Hf1 Ni2 Zn1 in P6_3/mmc, #194 | r2SCAN | computed Eg (with SOC) 0.00 eV
Au1 Ga4 Pd3 in R3, #146 | r2SCAN | computed Eg (with SOC) 0.00 eV
Au3 La2 Rh1 Zn4 in P-4m2, #115 | r2SCAN | computed Eg (with SOC) 0.00 eV
Cs3 Ga1 Te4 in Imm2, #44 | r2SCAN+rVV10 | computed Eg (with SOC) 0.00 eV
C2 U1 Y1 in R-3m, #166 | r2SCAN | computed Eg (with SOC) 0.00 eV
Ni1 Pd4 W1 in C2/c, #15 | r2SCAN | computed Eg (with SOC) 0.00 eV
Br8 Ca1 Pu3 in R-3m, #166 | r2SCAN+rVV10 | computed Eg (with SOC) 0.00 eV
SrSbAs in Cmm2 | HSE06 | computed Eg (with SOC) 0.00 eV
Sc2AuAl2 in P4/mbm | r2SCAN | computed Eg (with SOC) 0.00 eV
Pd7 Pt1 in Fm-3m, #225 | r2SCAN | computed Eg (with SOC) 0.00 eV
Co4 Hf5 In1 in P4/mmm, #123 | r2SCAN | computed Eg (with SOC) 0.00 eV
Cu1 Sb1 Te3 in P2_1/m, #11 | r2SCAN+rVV10 | computed Eg (with SOC) 0.00 eV
Ag6Te2Se in C2/c | r2SCAN+rVV10 | computed Eg (with SOC) 0.08 eV
Pt2 Si2 Zr1 in P4/nmm, #129 | r2SCAN | computed Eg (with SOC) 0.00 eV
O5 Se2 Ti2 Yb2 in C2/m, #12 | r2SCAN | computed Eg (with SOC) 0.00 eV
Ba3 N2 Sn2 in P2_1/m, #11 | r2SCAN+rVV10 | computed Eg (with SOC) 0.00 eV
WMo in P-1 | r2SCAN | computed Eg (with SOC) 0.00 eV
SrCa3Ir in C2/m | r2SCAN | computed Eg (with SOC) 0.00 eV
Mg1 Sn6 Sr2 in P-3m1, #164 | r2SCAN | computed Eg (with SOC) 0.00 eV
Ba1 In1 Sb1 in Pnma, #62 | HSE06 | computed Eg (with SOC) 0.00 eV
La1 S1 Te1 in P4/nmm, #129 | HSE06 | computed Eg (with SOC) 0.00 eV
ScHf5Zr3 in P63/mcm | r2SCAN | computed Eg (with SOC) 0.00 eV
Ag1 Mg4 Pt2 in R-3m, #166 | r2SCAN | computed Eg (with SOC) 0.00 eV
In7 La3 Pt4 in C2/m, #12 | r2SCAN | computed Eg (with SOC) 0.00 eV
Cu4 Ga3 Pt1 Y2 in P-4m2, #115 | r2SCAN | computed Eg (with SOC) 0.00 eV
Ag1 Al2 Au4 Mg1 in R-3m, #166 | r2SCAN | computed Eg (with SOC) 0.00 eV
I3 La4 Pt2 in P-3m1, #164 | r2SCAN+rVV10 | computed Eg (with SOC) 0.00 eV
BiRe2O6 in C2/c | r2SCAN | computed Eg (with SOC) 0.00 eV
Ga1 Pd1 Pt1 in Pnma, #62 | r2SCAN | computed Eg (with SOC) 0.00 eV
KPuN2 in R-3m | r2SCAN | computed Eg (with SOC) 0.25 eV
Ge6 Ta5 Ti5 in Amm2, #38 | r2SCAN | computed Eg (with SOC) 0.00 eV
Au1 Co2 Pd9 in P4/mmm, #123 | r2SCAN | computed Eg (with SOC) 0.00 eV